Computed values

Within rev-vdW-DF2, CH3CHO adsorbed on Ir(211) is found to have a nearest-neighbour C_ads–Ir_surf distance of 2.11 Å, a nearest-neighbour O_ads–Ir_surf distance of 1.96 Å, a longest intra-adsorbate C-H bond length of 1.12 Å, a C–C bond length in the adsorbate of 1.51 Å and a d(C–O) in the adsorbate of 1.38 Å.